| compound | space group | system | method | remark | ΔEf [eV] |
|---|---|---|---|---|---|
| AuTlSb | Pna21 | neutral Tl-site vacancy (VTl) (site 2 of 2), 24-atom cell, μi = μi(pure element) | DFT (r2SCAN) | - | 0.68 |
| KB2TaO6 | Pmn21 | neutral K-site vacancy (VK), 40-atom cell, μi = μi(pure element) | AM05 | doubtful: it includes the strain energy of another functional's geometry | 4.83 |
| TaNb7P8 | Amm2 | neutral Nb-site vacancy (VNb) (site 4 of 5), 32-atom cell, μi = μi(pure element) | WC | doubtful: it includes the strain energy of another functional's geometry | 4.74 |
| KInH | R-3m | neutral Kr interstitial (Kr_i), 24-atom cell, μi = μi(pure element) | hybrid DFT (HSE06) | doubtful: it includes the strain energy of another functional's geometry | 0.53 |
| Mg3Hf3Zr | P63/m | neutral Hf interstitial (Hf_i), 28-atom cell, μi = μi(pure element) | r²SCAN+SOC | doubtful: it includes the strain energy of another functional's geometry | 2.36 |
| Ti4TaRu3Cu2 | Cm | neutral Cu vacancy (14-fold site), 30-atom cell, from the pure elements | PET-OMat-S (machine-learned potential) | - | 0.82 |
| Sr3IrN3 | P63/m | neutral Ir interstitial (Ir_i), 28-atom cell, μi = μi(pure element) | MACE-MPA-0 (machine-learned potential) | - | 1.54 |
| Hf5C4N | C2/m | neutral O interstitial (O_i), 30-atom cell, μi = μi(pure element) | BEEF-vdW | doubtful: it includes the strain energy of another functional's geometry | 1.40 |
| BaSrPdAg | F-43m | neutral Sr vacancy, 32-atom cell, from the pure elements | r²SCAN+SOC | - | 1.43 |
| Au6AgSn | P-6m2 | neutral Ag interstitial (Ag_i), 24-atom cell, μi = μi(pure element) | PET-OMat-S (machine-learned potential) | - | 1.68 |
| ScHfCuGa | F-43m | neutral Ga-on-Sc antisite, 32-atom cell, from the pure elements | hybrid DFT (HSE06) | doubtful: it includes the strain energy of another functional's geometry | 0.94 |
| CoPdZn6 | P4/mmm | neutral Pd-site vacancy (VPd), 32-atom cell, μi = μi(pure element) | SevenNet-0 (machine-learned potential) | - | 1.69 |
| Na2BiInSe4 | P2/m | neutral Na-on-In antisite (NaIn), 32-atom cell, μi = μi(pure element) | DFT (PBEsol) | - | 0.99 |
| In5Ga3Se4S4 | P1 | neutral Se-site vacancy (VSe) (site 4 of 4), 32-atom cell, μi = μi(pure element) | OFR2 | doubtful: it includes the strain energy of another functional's geometry | 2.14 |
| SnGe15 | Cm | neutral Sn-on-Ge antisite (SnGe) (site 14 of 15), Sn-rich case, periodic cell with 48 atoms | PET-OMAD-S (machine-learned potential) | - | 0.20 |
| HfTa2V3C6 | P4mm | neutral Ta-site vacancy (v_Ta) (site 1 of 2), 48-atom cell, μi = μi(pure element) | r²SCAN+SOC | doubtful: it includes the strain energy of another functional's geometry | 4.56 |
| USn3 | P4/mmm | neutral Sn-site vacancy (VSn) (site 2 of 2), U-rich case, periodic cell with 32 atoms | DFT (PBEsol) | - | 1.19 |
| La3Pt2Pd2Ge4 | Immm | neutral Pt-on-Ge antisite (PtGe) (3-fold site), 33-atom cell, μi = μi(pure element) | SevenNet-0 (machine-learned potential) | - | 0.06 |
| AuAl7 | Fm-3m | neutral C interstitial (C_i), Au-rich case, periodic cell with 64 atoms | r²SCAN-L | doubtful: it includes the strain energy of another functional's geometry | 0.94 |
| Zr3AgZn2 | P4/mmm | neutral Ag-on-Zr antisite (AgZr) (13-fold site), 24-atom cell, μi = μi(pure element) | DFT (r2SCAN) | - | 0.62 |
| Nb2MoRu | P4/mmm | neutral Mo-site vacancy (VMo), 32-atom cell, μi = μi(pure element) | PET-OMAD-S (machine-learned potential) | - | 2.21 |
| HfZrCN | I-4m2 | neutral Hf-site vacancy (VHf) (next to 4 C and 2 N), 32-atom cell, μi = μi(pure element) | PET-OMat-S (machine-learned potential) | - | 5.89 |
| CsYCdBr6 | P312 | neutral Cs interstitial (Cs_i), 27-atom cell, μi = μi(pure element) | DFT (r2SCAN) | - | -1.00 |
| MgCd2Zn3O6 | Pm | neutral H interstitial (H_i), 24-atom cell, μi = μi(pure element) | hybrid DFT (HSE06) | doubtful: it includes the strain energy of another functional's geometry | 0.79 |